Simulation summary

DFT-PBEsol gives Sc2In2C (R-3m, No. 166) a lowest q = 0 optical phonon frequency ν_opt (minus sign if imaginary) of 40.61 cm⁻¹.
PET-OMAD-S (machine-learned potential) predicts that GaAl2P3 (Immm) (on the lattice of GaAl2As3) has a lowest q = 0 optical phonon frequency ν_opt (minus sign if imaginary) of -29.55 cm⁻¹.
DFT-r2SCAN predicts that Y3GaAlN5 (I4mm, No. 107) has a lowest q = 0 optical phonon frequency ν_opt (minus sign if imaginary) of -288.8 cm⁻¹.
DFT-r2SCAN gives chalcopyrite zinc tin arsenide a lowest q = 0 optical phonon frequency ν_opt (minus sign if imaginary) of 65.91 cm⁻¹.
DFT-r2SCAN gives Zn5S2Se3 (Imm2, No. 44) a lowest q = 0 optical phonon frequency ν_opt (minus sign if imaginary) of 56.43 cm⁻¹, a mean electronic dielectric constant ε∞ of 6.011 and a mean long-wavelength refractive index of 2.452.
DFT-PBEsol gives manganese aluminum (P4/mmm, No. 123) (at a pressure of 5 GPa) a lowest q = 0 optical phonon frequency ν_opt (minus sign if imaginary) of 356.1 cm⁻¹.
MACE-MPA-0 (machine-learned potential) gives A15 Ta3Au (Pm-3n, No. 223) (+1% biaxial strain parallel to (001), zero out-of-plane strain) a lowest q = 0 optical phonon frequency ν_opt (minus sign if imaginary) of 52.92 cm⁻¹.
PET-MAD-S 1.6 (machine-learned potential) predicts that MgHg5Se4Te2 (P3m1) (+2% biaxial strain in the (0001) plane) has a lowest q = 0 optical phonon frequency ν_opt (minus sign if imaginary) of 15.36 cm⁻¹.